First-principles data

Task: estimate the r²SCAN with HSE06's shift result for amorphous In0.47Zn0.3Ga0.23O1.35 (remark: a learned potential made the glass).
Answer: index of refraction at 633 nm 2.069

Q: What does r²SCAN with HSE06's shift give for amorphous In0.64Zn0.22Sn0.14O1.46 (remark: a learned potential made the glass)?
A: The index of refraction at 633 nm is 2.131.

Task: estimate the r²SCAN with HSE06's shift result for amorphous C42H39Si19 at 1.984 g/cm³ (remark: a learned potential made the glass; this method failed a lab check: refractive index).
Answer: index of refraction at 633 nm 2.230

Q: What does r²SCAN with HSE06's shift give for amorphous Si-H (24 at.% H, balance Si, mass density 2.329 g cm⁻³) (remark: a learned potential made the glass; this method failed a lab check: refractive index)?
A: The index of refraction at 633 nm is 3.873.